First-principles data

fcc Cu Σ9 (221)[1$\bar{1}$0] symmetrical tilt grain boundary with Ga impurity, substituting on the most compressed Cu site, one solute atom per 0.77 nm² by r2SCAN meta-GGA (remark: this method missed its lab check) → segregation energy from a substitutional site in bulk Cu (negative if bound) 0.09 eV